- monoclinic zirconium oxide (P21/c), C–Ge complex (C(O)–Ge(Zr)), most stable geometry for each charge state: HSE06 hybrid DFT (remark: not checked against measurements) transition level above the valence band top at a hydrostatic volume change of -1.5% (+4/+2) 2.565 eV, transition level above the valence band top at a hydrostatic volume change of +1.5% (+4/+2) 2.584 eV, transition level above the valence band top at -2% biaxial strain in the (001) plane (+4/+2) 2.484 eV, transition level above the valence band top at +2% biaxial strain in the (001) plane (+4/+2) 2.640 eV, transition level above the valence band top at -1% strain under uniaxial stress along [100] (+4/+2) 2.532 eV, transition level above the valence band top at +1% strain under uniaxial stress along [100] (+4/+2) 2.598 eV